First-principles data

- Ag2 Au1 In1 in P4/mmm: SevenNet-0 (machine-learned potential) (remark: doubtful: the cell and its end members may not have kept one structure) ΔH_mix relative to Ag₃In (Pm-3m) and Au₃In (Pm-3m) -30.86 meV/atom